Computed values

When C on the N site (CN) (site 2 of 6) in AlInN₂ in #8 (substitution level 1/18) is calculated with HSE06 hybrid DFT (remark: doubtful), the computed widest gap near the Fermi level is 1.006 eV. As measured, Al0.5In0.5N (alloy, wurtzite, P63mc) has an optical gap of 2.56 eV (film, sputtered on sapphire, degenerate n-type 10^20-10^21 cm-3, Burstein-Moss shifted). We ran DFT (PBEsol) on a (100)-oriented surface of AgCaNiP₂ in #119 (6.1-Å-thick slab) and found that its work function is 4.06 eV. We ran DFT (PBE) on GeNi₄Si₃ in #6 and found that its energy of formation is -0.45 eV per atom. When the (11-20) surface of In3NP2 in P3m1 (5.9 Å film) is calculated with r2SCAN meta-GGA, the electron affinity is 4.43 eV.